DFT results

one Pb atom on free-standing graphene with a trivacancy, at the transition state for passing through by r²SCAN+rVV10 => atom–sheet distance, measured from the sheet's mid-plane 0.51 Å, atoms-in-molecules (AIM) charge on Pb 1.19 e, Hirshfeld magnetic moment of Pb 0.11 μB, total spin moment of the cell 0 μB, nearest-neighbour Pb–C distance 2.12 Å, sheet distortion energy (E_dist) 3.08 eV
the gas-phase dissociative ionization e⁻ + SiMe2(nBu) → SiMe2⁺ + nBu + 2 e⁻ by r²SCAN-D4//ωB97X-D3(BJ) (remark: not checked against measurements) => thermodynamic energy threshold E_thr at 0 K 10.11 eV
B segregated to the (21-31) twin boundary of hcp Ru, substituting for Ru 1.3 Å from the boundary plane, one solute atom per 0.93 nm² by r2SCAN meta-GGA (remark: this method missed its lab check) => ΔE_seg from a bulk Ru interstitial site (negative = attractive) -0.96 eV
O vacancy near the amorphous HfO2/amorphous Al2O3 interface, 0.1 Å into the amorphous Al2O3 from interface 1, total charge +2, reaction: H in the O vacancy + H on a nearby anion → the vacancy + H2 by HISS (remark: one path at one site in one model; not checked against measurements) => activation barrier in the forward direction 0.75 eV, reverse barrier 1.07 eV, reaction energy ΔE_r (E_FS − E_IS) -0.32 eV
Si–Cl bond rupture by F⁻(aq) in the post-halogen-etch silicon model cluster Si(SiH3)3–Cl, 6 further explicit waters, etchant at 1 mol/L, associative path by r²SCAN-D4/SMD//B3LYP-D4 (remark: this method missed its lab check; rough, as its top isn't a saddle) => Gibbs free energy of activation ΔG‡ at 25 °C for the greatest climb from the reactants or any previously reached minimum 51.6 kJ/mol, log10 k (Eyring, per bond, k in s⁻¹, 25 °C, 1 M etchant) 3.8
bare TiN(100), bis(ethylcyclopentadienyl)ruthenium adsorbed on a full inhibitor layer of acetylacetone (enol) (bound by Hacac → C5H7O2* + ½ H2; 3.4 per nm²), less one molecule per cell,, 1.78 nm² cell by transition-state theory on optB88-vdW//r²SCAN+rVV10 (remark: not checked against measurements; its electronic state is in doubt; with estimated vibrations) => log10 of the rate coefficient for molecular desorption in s⁻¹ at 150 °C 10.2, log10 of the rate coefficient for molecular desorption in s⁻¹ at 250 °C 11.8, log10 of the rate coefficient for molecular desorption in s⁻¹ at 350 °C 12.8
bare TiSi2 (C54) (001), reaction MoCl5 → MoCl3* + Cl* + Cl* (in which further bonds part too), 1.57 nm² cell by r²SCAN+rVV10 (remark: other bonds change too; the slab has a lower form) => Bader charge on the reacting Ti atom in the transition state 1.38 e, Bader charge on the reacting Si atom in the transition state -0.44 e, Bader charge on the reacting Mo atom in the transition state 1.18 e, Bader charge on the reacting Cl atom in the transition state -0.63 e
Mo(110)-(2×1)-O (θ = 1/2, 3-fold hollow sites), surface Mo atom (bonded to 2 O and 10 Mo, and to Cl of the adsorbate; 1.1 Å below the adsorbate-free surface's top heavy atom) beside reacted SiH2Cl2 (split into ClH2Si (on O) and Cl (on Mo)), coverage 0.89 per nm² by RPBE ΔSCF on r²SCAN+rVV10 geometries (remark: its lab check passed, but had no case like this; other products may be lower) => binding energy E_b of the molybdenum 3d5/2 level with respect to the Fermi energy after calibration to one experimental line 228.26 eV, ΔE_B(Mo 3d5/2) relative to the substrate line 0.37 eV
gas-phase dissociative electron attachment e⁻ + ZrH(NHMe)3 → ZrH(NHMe)2 + NHMe⁻ by PBE0-D3(BJ)//ωB97X-D3(BJ) (remark: not checked against measurements) => thermodynamic energy threshold E_thr at 0 K 3.68 eV
TaHCl4* + H* → TaCl4* + H2* on Al-terminated Al3Ta(110) by harmonic transition-state theory on rev-vdW-DF2 (remark: this method missed its lab check on barriers; the program warned about an electronic state) => log10(k_rev/s⁻¹) at 300 °C, per site at unit coverages -0.7
gaseous AlCl2(NCO), name: dichloro(isocyanato)aluminium by binary-encounter-Bethe (BEB) theory on Hartree-Fock orbitals with an ωB97M-V threshold (remark: not checked against measurements) => maximum of the total ionization cross section σ_ion(E) for electron collisions 12.0 Å², electron energy E_max at peak ionization cross section 78 eV
amorphous InGaZnO4 (cooled at 3 K/ps), O atom (of a hydroxyl; neighbours Ga at 1.91 Å (which has 5 O), In at 2.31 Å (3 O); H at 0.967 Å; 0.97 Å from the defect) at interstitial H (charge -1; as a hydroxyl; nearest metals Ga at 2.4 Å, In at 2.6 Å, Ga at 2.7 Å, Ga at 2.9 Å and Zn at 3.1 Å) by HSE06 ΔSCF on r²SCAN geometries (remark: a learned potential made the glass; metals trap two of the electrons, and in HSE06 such forms are almost never as stable as charge +1; without the cell's charged background, about 0.2 eV higher per unit of positive charge) => O 1s core-level shift (CLS) from the mean O binding energy in the pristine film 0.68 eV
clean β-Si3N4(0001) surface, surface Si atom (bonded to 3 N, and to N of the adsorbate; 0.2 Å below the adsorbate-free surface's top heavy atom) beside intact adsorbed SiMe3(NMe2), coverage 0.67 per nm² by PBEsol ΔSCF on r²SCAN+rVV10 geometries (remark: its lab check passed, but had no case like this; the surface is metastable, as it has a lower form; at best metastable, as a reacted form is lower) => BE(Si 2p3/2) relative to E_vac of the surface prior to adsorption (single-line experimental calibration) 106.83 eV, ΔE_B(Si 2p3/2) relative to the substrate line 0.10 eV
copper (Cu) (space group Fm-3m, No. 225), freestanding 0.76 nm (110) film, 6 atomic layers, with 5.5 Cl atoms/nm² adsorbed in an ordered layer on the top face, 300 K, current along [001] by r2SCAN meta-GGA (remark: not checked against measurements) => width-normalised ballistic conductance for a chemical potential shift of -0.2 eV 6.99 G₀/nm, width-normalised ballistic conductance for a chemical potential shift of -0.1 eV 7.24 G₀/nm, width-normalised ballistic conductance for a chemical potential shift of +0.1 eV 8.55 G₀/nm, width-normalised ballistic conductance for a chemical potential shift of +0.2 eV 8.27 G₀/nm
the aqueous cleavage of the Si-O bond of SiH2(SiH3)-OH (a cluster model of silicon) by HF with H3O⁺, 3 further explicit waters, etchant at 1 mol/L, its parts already together, an alternative to the lowest path found, direct path with no adduct by PBE0-D3(BJ)/SMD//B3LYP-D4 (remark: this method missed its lab check) => Gibbs free energy of activation ΔG‡ at 25 °C for the greatest climb from the reactants or any previously reached minimum 56.9 kJ/mol
a-InZnO (In:Zn = 1:3), O atom (bonded to 2 In and 1 Zn; 3.10 Å from the defect) at an O vacancy (charge +2; the missing O was bonded to 4 Zn; nearest metals Zn at 2.4 Å, Zn at 2.5 Å, Zn at 2.6 Å, Zn at 2.6 Å and Zn at 3.3 Å) by HSE06 on r²SCAN geometries (remark: such values missed their lab check; a learned potential made the glass; includes a lasting rearrangement of the glass) => ¹⁷O QCC (C_Q) 4.08 MHz